We ran r2SCAN on InMgY2 (space group Fm-3m, No. 225) and found that its elastic stiffness C11 is 72.4 GPa, its elastic stiffness C12 is 46.8 GPa and its elastic stiffness C44 is 58.2 GPa.

We ran r2SCAN+rVV10 on Cl8Hg2PdTl2 (space group C2/m, No. 12) and found that its elastic stiffness C46 is 1.1 GPa.

We ran r2SCAN on AgB6Ba7O18 (space group P-1, No. 2) and found that its elastic stiffness C24 is 7.7 GPa, its elastic stiffness C25 is 5.1 GPa, its elastic stiffness C26 is 10.0 GPa, its elastic stiffness C34 is 11.9 GPa, its elastic stiffness C35 is 7.6 GPa and its elastic stiffness C36 is -0.7 GPa.

We ran r2SCAN+rVV10 on C10H14B2CdCl4N2O4 (space group P-1, No. 2) and found that its elastic stiffness C24 is -10.2 GPa, its elastic stiffness C25 is -5.4 GPa, its elastic stiffness C26 is 10.0 GPa, its elastic stiffness C34 is -4.5 GPa, its elastic stiffness C35 is -0.5 GPa and its elastic stiffness C36 is 12.2 GPa.